First-principles data

We ran r2SCAN+rVV10 on the reaction Ru(EtCp)2 → Ru(EtCp)* + EtCp* (Ru(EtCp)2 = bis(ethylcyclopentadienyl)ruthenium) at a full inhibitor layer of 1,3-diisopropylimidazol-2-ylidene (bound by IiPr → IiPr*; 1.3 per nm²), less one molecule per cell, on bare Cu(111) (1.48 nm² cell) and found that its shortest of the 5 reacting Ru–C distances at the transition state is 2.22 Å, its longest reacting Ru–C distance at the TS (of 5) is 3.11 Å, its reacting Ru···Cu separation at the transition state is 2.55 Å and its reacting C···Cu separation at the transition state is 2.34 Å.

We ran rev-vdW-DF2//r2SCAN+rVV10 on the reaction Hf(NMe2)4 → Hf(NMe2)3* + NMe2* (Hf(NMe2)4 = tetrakis(dimethylamido)hafnium) at a full inhibitor layer of CF3C2H4SH (bound by CF3C2H4SH → C3H4SF3* + ½ H2; 6.1 per nm²), less one molecule per cell, on clean (110) surface of tungsten (1.48 nm² cell) (remark: not checked against measurements; a surface atom is drawn up, over an unknown barrier; from a constrained structure, not a true saddle; the reference layer relaxed to a lower form) and found that its E$_{TS}$ − E(separated reactants) is 4.86 eV, its activation energy E$_a$ referenced to the adsorbed state is 5.35 eV and its ΔE$_{TS}$, inhibited minus uninhibited surface, each at its best site is 7.86 eV.

When the reaction Ru(chd)(CO)2* + H2 → Ru(chd)(CO)(H2)* + CO on TiN(111), with a full layer of O in the places of the next N, and H on one O in three, carrying the product of Ru(chd)(CO)3 → Ru(chd)(CO)2* + CO (0.93 nm² cell) is calculated with rev-vdW-DF2//r2SCAN+rVV10 (remark: not checked against measurements; the ligand could probably leave far faster unaided; the saddle may be that of another motion), the activation energy E$_a$ referenced to the adsorbed state is 1.69 eV, the E$_{TS}$ − E(separated reactants) is 1.57 eV and the largest barrier from a minimum on the path itself is 1.73 eV.

We ran r2SCAN+rVV10 on the reaction O-H* + HfCp(NMe2)3 → O-Hf(C5H5)(NMe2)2* + HNMe2 (HfCp(NMe2)3 = (cyclopentadienyl)tris(dimethylamido)hafnium) at a full inhibitor layer of CF3COOH (bound by CF3COOH + OH* → C2O2F3* + H2O; 3.4 per nm²), less one molecule per cell, on amorphous SiO$_2$ film surface with an areal OH density of 4.1/nm² (1.45 nm² cell) (remark: one patch of a glass that a learned potential made; the slab has a lower form) and found that its reacting H···N separation at the transition state is 1.33 Å, its reacting Hf···O separation at the transition state is 3.72 Å, its reacting O···H separation at the transition state is 1.18 Å and its reacting Hf···N separation at the transition state is 2.19 Å.

When the reaction RuO4 → RuO4* (between the inhibitors) at a full inhibitor layer of 1-hexyne (bound by BuCCH → C6H9* + ½ H2; 6.3 per nm²), less one molecule per cell, on bare Ru(0001) (1.57 nm² cell, gas at 10 Pa) is calculated with transition-state theory on r2SCAN+rVV10 (remark: not checked against measurements; from a constrained structure, not a true saddle; the adsorbed precursor is ionized, so this holds only at about one per cell; the top may be a constrained point on the way into the layer; with estimated vibrations), the log10(net TOF / s⁻¹) at 150 °C, without competing reactions is 4.3, the log10(net TOF / s⁻¹) at 250 °C, without competing reactions is 4.2 and the log10(net TOF / s⁻¹) at 350 °C, without competing reactions is 4.1.

When the reaction Ru(dmbd)(CO)2* + H2 → Ru(dmbd)(CO)(H2)* + CO on hydroxylated monoclinic ZrO2(-111), with 4.5 bridging OH per nm², carrying the product of Ru(dmbd)(CO)3 → Ru(dmbd)(CO)2* + CO (1.33 nm² cell, gas at 10 Pa) is calculated with transition-state theory on r2SCAN+rVV10 (remark: not checked against measurements), the log₁₀ of the Arrhenius prefactor for the surface reaction starting from the adsorbed state, in s⁻¹, at 250 °C is 12.8 and the log10 of the forward rate constant from the adsorbed state (s⁻¹) at 250 °C is -4.4.

When RuO4 adsorbed on aminated monoclinic HfO2(001), with 3.8 bridging NH2 and 3.8 bridging OH per nm² (1.06 nm² cell) is calculated with transition-state theory on r2SCAN+rVV10 (remark: not checked against measurements; includes a rearrangement of the surface; the slab has a lower form), the Arrhenius parameter E$_a$ of molecular desorption at 250 °C is 0.84 eV, the base-10 logarithm of the Arrhenius A factor for non-dissociative desorption in s⁻¹ at 250 °C is 17.2, the log10 of the molecular desorption rate constant in s⁻¹ at 150 °C is 7.2, the log10 of the molecular desorption rate constant in s⁻¹ at 250 °C is 9.2, the log10 of the molecular desorption rate constant in s⁻¹ at 350 °C is 10.4 and the log10 of the molecular desorption rate constant in s⁻¹ at 450 °C is 11.3.

We ran ωB97M-V//r2SCAN+rVV10 on H2 adsorbed on a full inhibitor layer of 1-octanethiol (bound by OctSH + OH* → C8H17S* + H2O; 4.5 per nm²) on amorphous Al$_2$O$_3$ film surface with an areal OH density of 7.2/nm² (1.11 nm² cell) (remark: r2SCAN+rVV10 missed its lab check on layers' densities and losses; one patch of a glass that a learned potential made; the slab has a lower form) and found that its adsorption energy of the intact molecule, negative when bound is -0.10 eV.